At the DFT (r2SCAN) level, interstitial N in monoclinic ZrO2 [P21/c] (charge +2, C1 symmetry, atom: the defect's N, with 2 O and 3 Zr as neighbours) shows a largest eigenvalue of the on-site force-constant matrix (all other atoms held fixed) of 42.8 eV/Å², a middle eigenvalue of the on-site force-constant matrix with all other atoms held fixed of 29.4 eV/Å² and an on-site force constant along the softest direction (all other atoms fixed) of 4.30 eV/Å².

At the hybrid DFT (HSE06) level, P42/nmc-phase ZrO₂ whose cation sites are 6.25% Bi and whose O sites are 1.56% vacant, the vacancies compensating the dopant (zero stress, one Zr₃₀Bi₂O₆₃ special quasirandom structure (SQS)) (remark: not checked against measurements; the tetragonal cell is distorted, and is tetragonal only on average) shows a tr(ε_∞)/3 of 4.79.

At the hybrid DFT (HSE06) level, vacant O site near the boundary between non-crystalline HfO₂ and non-crystalline InGaZnO₄ (z = 0.1 Å into a-InGaZnO₄ (z = 0 at interface 2), bonding neighbors: 2 Hf, 1 In, 1 Zn) (remark: one site in one model) shows a M_tot (spin) for charge state 0 of 0.00 μB and a min. Zn-In distance across vacancy (charge state 0) of 2.81 angstrom.

At the DFT-LDA level, ZnO (wurtzite, [V_O] = 6.25% of O sites, uncompensated) (variable-cell relaxation to zero stress, Zn₄₈O₄₅ supercell, single-domain state) (remark: not checked against measurements; may be wrong, to judge by measurements) shows a piezoelectric coefficient d33 of 10.3 pm/V, a piezoelectric coefficient d31 of -5.0 pm/V, a piezoelectric coefficient d15 of -10.8 pm/V and an effective d33,f of a film clamped by its substrate, along c of 5.47 pm/V.

At the r2SCAN+rVV10 level, (2,4-dimethylpentadienyl)(ethylcyclopentadienyl)ruthenium adsorbed on bare TiN(100) (undissociated, 0.86 molecules/nm²) shows a net charge of the adsorbed species by Bader partitioning of -0.09 e and a Δφ upon adsorption of -0.58 eV.

At the hybrid DFT (HSE06) level, an iron interstitial in 4H-silicon carbide (net magnetization 2 μB (q = 0), 1 μB (q = -1)) (remark: such energies were too low in their lab check) shows an E_em^vert (e⁻ capture, initial q = 0) of 0.06 eV, a vertical photoionization energy for electron emission from charge state -1 of 0.94 eV, an E_em^vert (h⁺ capture, initial q = -1) of 2.20 eV and an E_opt (vertical), hole photoionization to the valence band from charge 0 of 3.08 eV.

According to HSE06 on r2SCAN geometries, the recoil ejection of Br from the surface of initially bare Si(100), with buckled dimers (p(2×2)), then modified (added Br: 6.8 per nm²) (kick along the outward normal to the Br atom, which has 1 Br-Si bond to the surface and is outermost, 1.18 nm² cell at 0 K) (remark: the same calculation in r2SCAN missed its lab check on differences between elements' cohesive energies) has a neutral Br removal energy at frozen geometry of 3.45 eV.

According to vdW-DF2, BuNH2 adsorbed on bare Co(0001) (coverage 1.19 per nm², intact) (remark: the same calculation in r2SCAN+rVV10 missed its lab check) has an electronic adsorption energy ΔE_ads, exothermic negative of -0.92 eV.

At the transition-state theory on RPBE with r2SCAN+rVV10's prefactor level, a lone Ru atom adsorbed on Cu(111) with both in-plane lattice constants expanded by 3% (remark: not checked against measurements; only a scale, as the barrier is under 3 kT) shows a single-path hopping rate in the most favorable direction at 25 °C of 1e+12 s⁻¹, a single-path hopping rate in the most favorable direction at 100 °C of 1.2e+12 s⁻¹, a single-path hopping rate in the most favorable direction at 250 °C of 1.3e+12 s⁻¹ and a single-path hopping rate in the most favorable direction at 400 °C of 1.4e+12 s⁻¹.

At the ωB97X-D3(BJ) level, gaseous ZrCl2I⁻ (triplet, anion of: dichloroiodozirconium) (remark: a ground state's spin is unsure) shows a center-to-ligand Zr-Cl separation of 2.429 angstrom, an interatomic distance d(Zr-I) of 2.797 angstrom, a chlorine–zirconium–chlorine angle of 132 ° and a ∠Cl–Zr–I of 114 °.

According to r2SCAN + Boltzmann transport with a constant mean free path, CaPd₂As₂ (calcium palladium arsenide) [I4/mmm] (crystal structure from r2SCAN) (remark: not checked against measurements) has an orbital magnetoresistance with the field perpendicular to the current (three-axis average, field × mean free path = 100 T nm) of 0.49 %, an orbital magnetoresistance with the field perpendicular to the current (three-axis average, field × mean free path = 1000 T nm) of 19 %, a longitudinal Lorentz-force magnetoresistance Δρ/ρ_0 (three-axis mean, B × mean free path = 100 T nm) of 0.21 % and a longitudinal Lorentz-force magnetoresistance Δρ/ρ_0 (three-axis mean, B × mean free path = 1000 T nm) of 9.4 %.

According to ωB97M-V/SMD//B3LYP-D4, water-induced Si–C bond rupture facilitated by aqueous NH₃ in the organosilicate low-k model compound Si(OH)₃-CH₃ (microsolvated by 3 extra waters, 1 mol/L etchant, associative route) (remark: this method missed its lab check) has a gas-phase electronic term ΔE‡_gas of the Gibbs energy of activation at 25 °C of 87.4 kJ/mol, a contribution of implicit solvation to the free energy of activation at 25 °C of 13.3 kJ/mol, a zero-point energy contribution to the Gibbs free energy of activation at 25 °C of 7.6 kJ/mol, a thermal enthalpy term in the activation free energy at 25 °C of -3.4 kJ/mol and an entropy term (-TΔS) of the free energy barrier at 25 °C of 57.7 kJ/mol.

At the r2SCAN+rVV10 level, the etch step *Ti + *OH + HF(g) → *Ti-F + H2O(g) (HF turning OH into H2O; once the site has reacted with 1 HF) on bare anatase TiO₂(101) surface (1.16 nm² surface cell) (remark: not checked against measurements; the barrier may be largely the molecule's release from another site) shows an energy barrier from the adsorbed state of 0.38 eV, a TS energy relative to separated reactants of -0.46 eV and a transition-state energy relative to the adsorbed products of 0.55 eV.

According to r2SCAN on r2SCAN+rVV10 geometries, reacted Hf(MeCp)2Me(OMe) (split into C13H17HfO (on Ru) and CH3 (on Ru)) on Ru(0001) (clean surface) (adsorbate coverage of 0.63 per nm²) (remark: other products may be lower) has a post-adsorption work function φ of 3.47 eV.

According to LAK, TiP-type zirconium monoarsenide (crystal structure from r2SCAN) has an average Fermi velocity of 4.91 ×10⁵ m/s.

According to DFT (r2SCAN), Ta3AlC2 [P63/mmc] (remark: not checked against measurements) has a total Fermi surface area, summed over both spins of 3.90 Å⁻², an average Fermi velocity of 4.92 ×10⁵ m/s and a Fermi-level DOS per atom of 0.0666 states/(eV atom).

At the PBE0-D3(BJ)/SMD//B3LYP-D4 level, Ge–Si bond cleavage in GeH(GeH₃)₂-SiH₃ (a cluster model of SiGe) by OH⁻ in aqueous solution (with 3 extra water molecules treated explicitly, 1 mol L⁻¹ etchant, direct pathway involving no adduct) (remark: this method missed its lab check) shows a ΔG_RC relative to isolated reactants (T = 25 °C) of 31.6 kJ/mol, a relative free energy of the post-cleavage intermediate carrying a new group on its center (25 °C, sum of isolated reactants set to zero) of 114.9 kJ/mol, a relative Gibbs energy of TS2 (hydrogen transfer, 25 °C, separated reactants as zero) of 122.5 kJ/mol and a ΔG_PC relative to isolated reactants (T = 25 °C) of 41.8 kJ/mol.

At the r2SCAN+rVV10//rev-vdW-DF2 level, the reaction Sc(Me-amd)* + H* → Sc* + HMe-amd* on Sc/Si-terminated ScSi(010) (axes c < a < b) (HMe-amd: N,N'-dimethylacetamidine, Me-amd: N,N'-dimethylacetamidinate) (remark: this method puts whole depositions too far uphill; the program warned about an electronic state) shows an energy change of the surface reaction, each species adsorbed on its own of 2.48 eV.

According to r2SCAN-D4//ωB97X-D3(BJ), the gas-phase DEA channel InF(OH) + e⁻ → InF⁻ + OH (remark: not checked against measurements) has a minimum energy thermochemically required for the reaction at 0 K of 1.29 eV.

At the RPBE on rescaled r2SCAN geometries level, a free-standing 0.57 nm diameter [111] nanowire of RhAl [Pm-3m] (10 atoms per repeat, as Al5Rh5, 300 K, current along the wire) (remark: not checked against measurements; gapped, so only thermal carriers conduct and the value is very unsure) shows a conductance in the ballistic limit of 1.07 G₀, a specific ballistic conductance G_b/A of 0.316 ×10¹⁵ S/m², a ratio of ballistic conductance per cross-sectional area to that of the bulk of 0.741 and a conductivity normalised by its bulk value at the same constant τ of 0.260.

According to DFT (r2SCAN), a free-standing 1.54 nm diameter [2-1-10] nanowire of WC [P-6m2] (52 atoms per repeat, as W26C26, 300 K, current along the wire) (remark: not checked against measurements; magnetic here, unlike the bulk, perhaps spuriously; functionals differ widely on its moments; its moments gain little, and may vanish with more k-points; the k-mesh may miscount a channel) has a conductance in the ballistic limit (Fermi energy shifted by -0.2 eV) of 11.7 G₀, a conductance in the ballistic limit (Fermi energy shifted by -0.1 eV) of 11.3 G₀, a conductance in the ballistic limit (Fermi energy shifted by +0.1 eV) of 11.4 G₀ and a conductance in the ballistic limit (Fermi energy shifted by +0.2 eV) of 11.4 G₀.

According to r2SCAN-D4//ωB97X-D3(BJ), the gas-phase dissociative electron attachment e⁻ + Si(OMe)3(OiPr) → Si(OMe)3 + OiPr⁻ (remark: not checked against measurements) has a minimum energy thermochemically required for the reaction at 0 K of 3.39 eV.

At the r2SCAN+rVV10 level, wurtzite AlN with Ti on 4.17% of the cation sites and C on 4.17% of the anion sites (zero external stress, single Al₄₆Ti₂C₂N₄₆ SQS cell, concerted ferroelectric switching via layered hexagonal geometry) (remark: this method missed its lab check; real films switch at far lower fields) shows an ideal coercive field from the steepest point of the switching energy profile, forward of 28.1 MV/cm and an E_c,int from the path's maximum slope, backward direction of 25.9 MV/cm.

According to hybrid DFT (HSE06), an yttrium–vacancy defect pair (Y_Al–V_Al) in AlN (aluminum nitride) (μ_tot(q = -1) = 2 μB, μ_tot(q = -2) = 1 μB, q = -2 in a metastable atomic configuration) has a (−1/−2) level relative to the valence band maximum of 2.43 eV and a (−1/−2) level's depth below the conduction band minimum of 3.16 eV.